Computed values

ωB97M-V//r2SCAN+rVV10 run on F-terminated α-Al2O3(0001) (10.2 F/nm²), ligand transfer F* + Hacac → acac* + HF, which hands acac to a top Al atom (originally bonded to 2 O and 2 F), surface area of 1.37 nm² per cell (remark: r2SCAN+rVV10 missed its lab check on barriers; the starting site has a lower form) finished: intrinsic activation energy (relative to the adsorbed reactant) = 0.80 eV, apparent activation barrier relative to the separated reactants = -1.12 eV, ETS − E_products(ads) = 0.68 eV
PW6B95-D3(BJ)//ωB97X-D3(BJ) run on gas-phase oxidative addition RhCp + HCl → RhHCpCl (remark: the same calculation in ωB97M-V missed its lab check on transition metals' reaction enthalpies) finished: enthalpy change of the reaction at 298 K = -178.6 kJ mol⁻¹
r2SCAN on PBEsol geometries run on Al3Hf [No. 139], randomly distributed Al vacancies, 6.2 point defects per 100 sites of the D0₂₂ lattice, corresponding to 8% of the aluminum sites finished: Fermi-level DOS per atom = 0.42 states/(eV atom)
r2SCAN ΔSCF run on β-Si3N4 [P63/m], vacancy of Si, charge -2, on the N site with 3 Si at 1.73 Å, atom: N with 1 N at 1.52 Å and 2 Si at 1.72 to 1.77 Å, part of the defect (remark: such values missed their lab check) finished: N 1s XPS chemical shift vs. the mean of all nitrogen sites in the defect-free crystal = 0.16 eV, initial-state contribution to the N 1s core-level shift relative to the average over N sites in the perfect crystal = 0.25 eV, final-state contribution to the N 1s core-level shift relative to the average over N sites in the perfect crystal = -0.09 eV